Simulation summary

Calculations on TlCsBrF2 (No. 44) ([001] axis strained uniaxially by +2%) with PBE yield a volume per atom of 29.7 Å^3/atom.